Computed values

DFT (r2SCAN) run on RbCrI3 in P-1, neutral Cr vacancy (site 2 of 2), 30-atom cell, from the pure elements (remark: doubtful: it includes the strain energy of another functional's geometry) finished: energy of formation = 0.2 eV
hybrid DFT (HSE06) run on Sr3HfAl2O9 in P-3m1, neutral vacant Sr site (Va_Sr) (site 2 of 2), periodic cell with 45 atoms finished: density of states within about 0.4 eV of the Fermi energy = 0.455 states/eV per atom
DFT (r2SCAN) run on Ba2MgAl7 in P-4m2, Ag replacing Mg (Ag_Mg), 1/4 substitution finished: density of states within about 0.4 eV of the Fermi energy = 0.291 states/eV per atom
HSE12 run on Mg2NiGa3 in Cmcm, (010) surface, 8.5 Å film finished: workfunction = 3.9 eV
DFT (r2SCAN) run on Ti3GaC in Cmmm, neutral Ga interstitial (Ga_i), periodic cell with 30 atoms (remark: doubtful: the average over energy may be far from the value at the Fermi level itself, and can even change the other way) finished: density of states within about 0.4 eV of the Fermi energy = 0.605 states/eV per atom
SG4 run on Mg5Pd in P4/mmm finished: calculated VBM–CBM gap = 0.0 eV
DFT (PBEsol) run on In3Al3N5As in Cm finished: cell volume per atom = 14 Å^3/atom
DFT-LDA run on Mg3ZnBi2Sb2N8 in P1 (remark: doubtful: it includes the strain energy of another functional's geometry) finished: formation energy from the elements = -0.3 eV per atom